- Zn₃AuNi (No. 11): HISS+SOC calculated electronic band gap 0.00 eV
- Co6Al5Ge (Cmmm), (010) surface, 6.0 Å film: BEEF-vdW calculated electronic band gap 0.00 eV
- RuMoGe (112̄0) (No. 187), 10.5 Å thick: PBEsol surface energy per unit area 2.50 J/m^2
- Al₂Ga₂InB₃P₈ (No. 3): r²SCAN harmonic average of the effective mass of holes over crystal directions 0.275 m0, mixing energy relative to Ga₃Al₂B₃P₈ and In₃Al₂B₃P₈ in the P222 structure 5.101 meV/atom